{"compound": "wurtzite GaN", "space_group": "P6₃mc", "system": "Hg_Ga defect, M_tot = 2 μ_B at q = +1, M_tot = 1 μ_B at q = 0", "method": "DD-r2SCAN", "remark": "such barriers missed their lab check, and real ones can be far lower", "Marcus capture barrier (hole capture at charge 0) [eV]": 0.00}
{"compound": "a bilayer of α-In2Se3-type In2S3 (fourfold side down) on α-In2Se3-type In2S3 (fourfold side up) in AcBbA BcCaB stacking", "system": "sites lettered from the bottom, anions in capitals, in an applied vertical field D/ε0, positive upward, atoms held fixed", "method": "LDA", "remark": "not checked against measurements", "out-of-plane electronic polarizability per area over ε0 (slope of the potential step against the field) [Å]": 15.65}
{"compound": "α-MoCl₂", "method": "RPBE//rev-vdW-DF2", "remark": "not checked against measurements", "energy of formation [eV/atom]": -0.90, "measured": "formation enthalpy = -67.4 kcal/mol (298 K)"}
{"compound": "Cr adatom on a free-standing 1H-NbS₂ monolayer containing a single top-layer S vacancy", "system": "adatom arriving from the upper side, at its relaxed position", "method": "rev-vdW-DF2", "Bader charge of Cr [e]": 0.90, "Hirshfeld moment of Cr [μB]": 2.81, "net spin moment [μB]": 3.76, "shortest Cr-S distance [Å]": 2.19, "shortest Cr-Nb distance [Å]": 2.87}
{"compound": "BN", "space_group": "F-43m", "system": "Na on B's site, charge +1, 3 unpaired electrons", "method": "r²SCAN", "on-site force constant of Na (softest direction) [eV/Å²]": 17.2, "on-site force constant of Na (intermediate direction) [eV/Å²]": 17.2, "on-site force constant of Na (stiffest direction) [eV/Å²]": 18.7}
{"compound": "the reaction CH3CH(CH3)O* → CH3C(CH3)O* + H* on Si-terminated C49-TiSi2(021) (axes a < c < b)", "method": "harmonic transition-state theory on rev-vdW-DF2", "remark": "this method missed its lab check on barriers; the surface itself rearranges", "log10 of the backward rate constant in s⁻¹ (300 °C, per site at unit coverages)": 4.5}
{"compound": "gaseous TeHCl⁻", "system": "doublet, anion of: chlorohydridotellurium", "method": "ωB97X-D3(BJ)", "Te-H distance [Å]": 1.649, "Te-Cl distance [Å]": 2.885, "Cl-Te-H angle [degrees]": 83}
{"compound": "In-Zn-O in the amorphous phase (In:Zn at. ratio 2:1)", "system": "In atom (with a share of the trapped electrons; neighbours O at 2.03, 2.18, 2.18 and 2.39 Å; nearest metal In at 2.83 Å; 1.65 Å from the defect) at an O vacancy (charge 0; the missing O was bonded to 3 In; nearest metals In at 1.6 Å, In at 2.0 Å, In at 2.3 Å, In at 3.6 Å and In at 3.6 Å)", "method": "LAK ΔSCF on r2SCAN geometries", "remark": "not checked against measurements; a learned potential made the glass; it may ionize in a larger cell", "core-level In 3d binding-energy shift (relative to its element's mean in the defect-free film) [eV]": -0.59}